[r2SCAN] IrRh3Y2 in R-3m, iridium-193 Mössbauer spectra: Ir Mössbauer ΔEQ = -2.61 mm/s, iridium electric field gradient (Vzz) = -16.9 ×10²¹ V/m², Ir quadrupolar asymmetry parameter ηQ = 0.00